Interstitial Ti in ZrO2 (P42/nmc) was studied in hybrid DFT (HSE06) (remark: this charge state isn't settled), where its minimum Ti–O interatomic distance in charge state +4 equals 1.89 Å, its minimum Ti–O interatomic distance in charge state +2 equals 2.08 Å, its minimum Ti–O interatomic distance in charge state +1 equals 2.13 Å and its minimum Ti–O interatomic distance in charge state 0 equals 2.14 Å. Within DFT (r2SCAN), a titanium-for-hafnium substitution (Ti<sub>Hf</sub>) in HfSiO<sub>4</sub> (I4<sub>1</sub>/amd, tetragonal) (remark: this charge state isn't settled) is found to have a minimum Ti–O interatomic distance in charge state +1 of 1.92 Å and a displacement of Ti from the lattice site in charge state +1 of 0.17 Å.